## Ag₂HgGeSe₂S₂ in No. 1
DFT-r2SCAN results
theoretical density: 5.99 g/cm^3
energy relative to competing phases: 6 meV per atom
cohesive energy: 2.90 eV/atom

## AuBe5-type ZrNi5 in F-43m
DFT-r2SCAN results
theoretical density: 8.70 g/cm^3
energy relative to competing phases: 0 meV per atom
cohesive energy: 5.13 eV/atom
DOS at E_F: 0.68 per eV per atom

## SrBiMgSbO₆ in No. 146
r²SCAN+rVV10 results
theoretical density: 7.06 g/cm^3
energy relative to competing phases: -11 meV per atom
cohesive energy: 4.89 eV/atom

## RbScZr2O2N2 in P63mc
DFT-r2SCAN results
theoretical density: 5.80 g/cm^3
energy relative to competing phases: 80 meV per atom
cohesive energy: 6.32 eV/atom
DOS at E_F: 0.07 per eV per atom

## SnSb₂ in No. 166
rev-vdW-DF2 results
theoretical density: 6.68 g/cm^3
DOS at E_F: 0.536 per eV per atom

## Gd₂ZrO₅ in No. 63
r²SCAN+rVV10 results
theoretical density: 6.28 g/cm^3
energy relative to competing phases: 74 meV per atom
cohesive energy: 7.33 eV/atom

## W₁₉S₃₆ in No. 146
r²SCAN+rVV10 results
theoretical density: 7.60 g/cm^3
energy relative to competing phases: 61 meV per atom
cohesive energy: 5.75 eV/atom

## NaAg₃Ge₂O₆ in No. 1
DFT-r2SCAN results
theoretical density: 5.62 g/cm^3
energy relative to competing phases: 71 meV per atom
cohesive energy: 4.07 eV/atom

## ZrGa₃ in No. 139
DFT-r2SCAN results
theoretical density: 7.25 g/cm^3
energy relative to competing phases: 12 meV per atom
cohesive energy: 4.06 eV/atom
DOS at E_F: 0.26 per eV per atom

## rock-salt SrO in Fm-3m
DFT-PBEsol results
theoretical density: 5.12 g/cm^3
energy relative to competing phases: -774 meV per atom
observed: density = 4.99 g/cm³ (rock salt, 300 K, X-ray density)

## Hf2TiO6 in C2/c
DFT-r2SCAN results
theoretical density: 8.37 g/cm^3
cohesive energy: 7.43 eV/atom

## Ba3Sn2RuO9 in P4/mmm
DFT-r2SCAN results
theoretical density: 7.21 g/cm^3
energy relative to competing phases: 27 meV per atom
cohesive energy: 5.26 eV/atom
DOS at E_F: 0.13 per eV per atom